Simulation summary

When a freestanding sheet of WS2 (tungsten disulfide) (uniaxial strain ε_xx = -0.5%, x ∥ shortest lattice vector) is calculated with Stillinger-Weber (force field) (remark: without LO-TO splitting), the top zone-centre optical mode is 486 cm^-1.

When Hg2SeTe (P-4m2) (-3% uniaxial strain along [001]) is calculated with DFT-LDA (remark: without LO-TO splitting), the top zone-centre optical mode is 162 cm^-1.